compound & space group & theory & result & measured \\
\hline
SnS & R3m, No. 160 & r²SCAN+rVV10 & hole effective mass in the ab plane 0.17 m_e; c-axis hole effective mass 0.15 m_e & SnS (orthorhombic, Pnma): hole mass = 0.2 m_e (single crystal, in the basal plane, infrared free-carrier reflection), hole mass = 0.95 m_e (density-of-states) \\
Rb$_{2}$HoTmS$_{4}$ & P2/m, No. 10 & r²SCAN+rVV10 & hole mass along the b-axis 0.62 m_e; a-axis hole effective mass 0.62 m_e; effective mass of holes along c* 4.5 m_e & - \\
SeF & P1, No. 1 & r²SCAN+rVV10 & effective hole mass along a direction tilted 17° from the normal to the b–c plane 0.71 m_e; effective mass of holes at 5° to the b-axis 1.2 m_e; hole effective mass m$_{h}$* at 3° from the (001) normal 17 m_e & - \\
C$_{6}$H$_{18}$Cl$_{4}$P$_{2}$Si & P2$_{1}$/c, No. 14 & r²SCAN+rVV10 & hole effective mass at 2 degrees from the crystallographic a direction 30 m_e & - \\